Computed values

Compound; Space group; Method; Effective mass of electrons [m_0]; measured
tetragonal PtCrSbO₆; P4₂nm; r2SCAN+U; 1.20; -
monoclinic C₈H₁₀N₄Se₂; C2/c; r2SCAN+rVV10; 2.80; -
Sr2PtHfO6; C2/m; DFT (r2SCAN); 0.55; -
FrLiCdTe2; I-4m2; r2SCAN+rVV10; 0.19; -
MgInCl3; Pnma; r2SCAN+rVV10; 0.47; -
rhombohedral CaPuCl₆; R-3; r2SCAN+rVV10; 36.00; -
monoclinic C₁₄H₁₂N₂O₃; Cc; r2SCAN+rVV10; 2.90; -
Ca9Y3Co4O24; P1; r2SCAN+U; 9.20; -
monoclinic Mg₃Ta₂O₈; C2/c; DFT (r2SCAN); 8.60; -
trigonal Hg₃SnO₂F₆; P-3m1; r2SCAN+rVV10; 0.61; -
monoclinic RbIF₄; C2/c; DFT (r2SCAN); 2.50; -
triclinic TlMnBr₄; P-1; r2SCAN+U+rVV10; 1.00; -
monoclinic Na₂Sc₂NpS₆; C2/m; DFT (r2SCAN); 3.50; -
AgZrBr6; C2/m; r2SCAN+rVV10; 2.60; -
monoclinic Ge₇F₁₆; Cc; r2SCAN+rVV10; 2.60; -
monoclinic Fr₂Fe₃F₈; C2/m; r2SCAN+U; 0.46; -
tetragonal Fr₂PtO₂; I4/mmm; r2SCAN+rVV10; 41.00; -
K8O3Br2; C2/m; r2SCAN+rVV10; 0.48; -
monoclinic Mn₃Cr₃Sn₂O₁₆; Cm; r2SCAN+U; 14.00; -
type-II clathrate germanium; Fd-3m; DFT (r2SCAN); 0.20; Ge (phase not stated): electron mass = 0.55 m_e (4 K, density-of-states)
monoclinic HoYNBr₃; C2/m; r2SCAN+rVV10; 1.40; -
tetragonal LiHfON; P4/mmm; DFT (r2SCAN); 0.10; -
monoclinic Sr₃ScBi₃; C2/m; r2SCAN+rVV10; 0.97; -
orthorhombic trilithium hexafluoroaluminate; -; DFT (r2SCAN); 0.70; -